DFT results

With HSE06 ΔSCF, we obtain for a Si atom (bonded to 1 N at 1.80 Å and 3 C at 1.91 to 1.95 Å; 1.3 Å into the 4H-SiC from the interface at the C face (000-1) of 4H-SiC) in a stack of nitrided SiO2 on the (0001) and (000-1) faces of 4H-SiC (remark: atoms' shifts narrowly missed their lab check; one small model of the interface; the frozen core made Si's shifts 12% too large in test molecules) a silicon 2p binding energy minus its average over the interior of the 4H-SiC of 0.71 eV.